DFT results

dielectric-dependent r²SCAN hybrid on r²SCAN geometries predicts that the Si vacancy at the Frank partial of vacancy type in cubic silicon (space group Fd-3m, No. 227) (Burgers vector 1/3⟨111⟩, line along ⟨110⟩, fault plane (111), core structure: 5/7 ring, with every atom fourfold, one defect per 15.4 Å of line) (remark: the same calculation in r2SCAN missed its lab check; may include the metastable core's own relaxation) has a defect–dislocation interaction energy at defect charge q = 0, with attraction counted as positive of 2.91 eV.
RPBE on r²SCAN geometries gives Be substituting for Zr in amorphous Ru50Zr50 (mean over sites) (remark: the same calculation in r2SCAN missed its lab check; a learned potential made the glass; only 1 site gave a value; sites were chosen for an easy hop of the host's atom) an activation energy of the vacancy hop relative to that of Zr itself (difference in barriers minus vacancy binding) of 0.03 eV.
transition-state theory with Eckart tunneling on ωB97M-V//ωB97X-D3(BJ) predicts that the vapor-phase ligand metathesis of SiCl3CH2CH3 with Zn(C2H5)2 giving SiCl2(CH2CH3)2 and Zn(C2H5)Cl (remark: not checked against measurements) has a log₁₀[k∞(100 °C)/(cm³ molec⁻¹ s⁻¹)] of -29.8, a log₁₀[k∞(200 °C)/(cm³ molec⁻¹ s⁻¹)] of -27.0, a log₁₀[k∞(300 °C)/(cm³ molec⁻¹ s⁻¹)] of -25.1 and a log₁₀[k∞(400 °C)/(cm³ molec⁻¹ s⁻¹)] of -23.8.
r²SCAN+rVV10 predicts that TiO2:P,N (rutile, 1 P_Ti + 1 N_O in 16 f.u.) (lowest arrangement found, stress-free, space group Cm, the ideal rutile cell's axes a ≤ b) (remark: not checked against measurements; the rutile cell is partly reconstructed; the rutile cell can't hold a distortion that may lower it; the cell is polar, so this may be a frozen ferroelectric's response; undoped rutile TiO2 comes out much too soft; includes local shifts around the defects) has an ionic polarisation using formal charges of 32.0 μC cm⁻².
DD-PBE0 + transition-state theory with r²SCAN prefactors predicts that H_i defect in amorphous In-W-Zn oxide, cation ratio In:W:Zn = 3:1:2 (155-atom sample no. 6) (remark: a learned potential made the glass; the activation energy is too high, to judge by measurements on In-Ga-Zn oxides) has a trap-limited defect diffusivity at 100 °C as log10(D in cm²/s), EF at the CBM, trapping in charge state -1 of -34.3, a trap-limited defect diffusivity at 200 °C as log10(D in cm²/s), EF at the CBM, trapping in charge state -1 of -27.2, a trap-limited defect diffusivity at 300 °C as log10(D in cm²/s), EF at the CBM, trapping in charge state -1 of -22.5 and a trap-limited defect diffusivity at 400 °C as log10(D in cm²/s), EF at the CBM, trapping in charge state -1 of -19.2.
r²SCAN+rVV10 predicts that a Zr atom (in C8H25N4Zr; bonded to 4 N, and to O of the surface) of reacted Zr(NMe2)4 (turned into C8H25N4Zr (with H from the slab, on O)) on OH/NH-terminated β-Si3N4(0001) with 6.0 OH nm⁻² and 6.0 NH nm⁻² (coverage 0.67 per nm²) (remark: the surface is metastable, as it has a lower form; other products may be lower) has a shortest Zr-N bond distance of 2.02 Å, a longest Zr–N bond of 2.38 Å, a zirconium–oxygen bond distance to the surface of 2.16 Å and a perpendicular height above the outermost heavy atom of the adsorbate-free substrate of 2.1 Å.
ωB97M-V/C-PCM//B3LYP-D4 gives the Si(OSiH3)2(OH)-CH3 + H2O2 reaction in water (Si–C bond oxidation, low-k OSG cluster model) (3 further explicit waters, etchant at 1 mol/L, multistep oxidation) (remark: this method missed its lab check; the change with temperature is unreliable; probably too high, as this functional overestimates saddles with a long O-O bond) a log10 k (Eyring, per bond, k in s⁻¹, 80 °C, 1 M etchant) of -14.9.
harmonic transition-state theory on RPBE//rev-vdW-DF2 predicts that the reaction Ru(acac)* → Ru* + acac* on Al/Ru-terminated RuAl(110) (acac: acetylacetonate) has a decadic logarithm of the forward rate coefficient in s⁻¹ at 200 °C of 5.1, a decadic logarithm of the forward rate coefficient in s⁻¹ at 300 °C of 6.4, a decadic logarithm of the forward rate coefficient in s⁻¹ at 400 °C of 7.2 and a log10 of the site-normalized backward rate constant in s⁻¹ at unit coverages, 300 °C of 7.7.
r²SCAN+rVV10//rev-vdW-DF2 gives the reaction Al(CH3CH(CH2)CH3)3* → Al(CH3CH(CH2)CH3)2* + CH3CH(CH2)CH3* on Al/Ni-terminated NiAl(110) precovered with 1.2 iPr-dad per nm² (1.64 nm² cell, iPr-dad: 1,4-diisopropyl-1,4-diazabutadiene) (remark: the same calculation in rev-vdW-DF2 missed its lab check on clean surfaces' barriers; it binds differently on the clean surface) a ΔETS relative to the clean surface (gas-phase reference for both) of 0.50 eV.
rev-vdW-DF2 predicts that Al(N(CH3)2)2(CH3O) adsorbed on Al-terminated D023-ZrAl3(110) has an Al–O bond length in the adsorbate of 1.86 Å and a C–O bond length in the adsorbate of 1.43 Å.
rev-vdW-DF2 predicts that CH2CHCH2/Pt(111) has a net Bader charge of the adsorbate of 0.08 e, a work function change upon adsorption at one adsorbate per 1.29 nm² of -0.64 eV and an upper end of the adsorbate's harmonic vibrational spectrum of 3040 cm^-1.
LAK on r²SCAN geometries predicts that an O atom (bonded to 1 In, 1 Ga and 2 Zn; 3.25 Å from the defect) at an O vacancy (charge +2; the missing O was bonded to 1 In, 1 Ga and 2 Zn; nearest metals Zn at 2.1 Å, Zn at 2.3 Å, Ga at 2.3 Å, In at 2.6 Å and Ga at 2.9 Å) in amorphous In-Ga-Zn oxide (In:Ga:Zn = 1:1:4) (remark: such values missed their lab check; a learned potential made the glass) has a ¹⁷O NMR quadrupolar coupling parameter C_Q of 0.44 MHz.